DFT results

trigonal Ti5Mo4 (P-3m1) by r2SCAN → volume 16.1 Å³/atom